At the DFT code (r2SCAN) level, GaAs, doped with 10^18.85 cm⁻³ Be, grown at 1000 °C with anion share 0 (remark: an upper limit) shows a log10 of the compensating charge per cm³ of 12.
According to our DFT code (r2SCAN), a diamond (C) crystal grown at a temperature of 1700 °C with 10^20.15 boron atoms per cubic centimeter (remark: an upper limit) has a log10 of the compensating charge per cm³ of 12.
According to HSE06 defect energies with mass action, a crystal of MoS2 grown at anion share 0.3 and a temperature of 700 °C, with niobium doping of 10^19.3 per cm³ (remark: an upper limit) has a log10 of the compensating charge per cm³ of 12.
At the DFT code (r2SCAN) level, silicon–germanium with 28% germanium content, grown at 700 °C and doped with gallium to 10^19.45 atoms/cm³ (remark: an upper limit) shows a log10 of the compensating charge per cm³ of 12.
At the VASP (PBEsol) level, Ge grown at 850 °C and doped with Ga to 10^20 cm⁻³ (remark: an upper limit) shows a log10 of the compensating charge per cm³ of 12.
At the HSE06 defect energies in mass action level, a crystal of WS2 grown at anion share 0.7 and a temperature of 900 °C, with niobium doping of 10^20 per cm³ (remark: an upper limit) shows a log10 of the compensating charge per cm³ of 12.
At the VASP (PBEsol) level, Si grown at 900 °C and doped with B to 10^20.25 cm⁻³ (remark: an upper limit) shows a log10 of the compensating charge per cm³ of 12.
According to our DFT code (r2SCAN), 4H-SiC grown at T = 1425 °C with anion share 0.8 and doped with Ga to 10^17 cm^-3 (remark: an upper limit) has a log10 of the compensating charge per cm³ of 12.